[DFT-r2SCAN] InHBr (001) (C2/m), thickness t = 8.9 Å: theoretical lowest direct bandgap = 3.123 eV
[DFT-r2SCAN] RuIr3 (C2/m), nickel-on-iridium substitution (site 3 of 3), site fraction 1/24: energy of substitution = 0.3 eV
[optB88-vdW] Bi4Ta2O11 (P-1): theoretical largest energy gap near the Fermi level = 2.901 eV, theoretical electronic gap between occupied and empty levels = 2.901 eV
[WC] MgLa2Al7 (P-4m2), silicon-on-aluminum substitution (site 2 of 5), site fraction 1/28 (remark: doubtful: it includes the strain energy of another functional's geometry): energy of substitution = 0.4 eV